DFT results

Task: estimate the PET-OMat-S (machine-learned potential) result for KRbSeBr6 [I-4m2, tetragonal].
Answer: energy of mixing from K2SeBr6 and Rb2SeBr6 in the Fm-3m structure 0.616 meV/atom